DFT results

the Σ3 (552)/(112)[1-10] asymmetric tilt grain boundary in fcc Al
functional: r²SCAN
closest Al-Al approach: 2.72 Å

the Σ9 (114)[1-10] symmetric tilt grain boundary in L12 Al3Sc
functional: r²SCAN
closest Al-Al approach: 2.65 Å
nearest-neighbor Al-Sc distance (shortest): 2.77 Å
closest Sc-Sc approach: 3.13 Å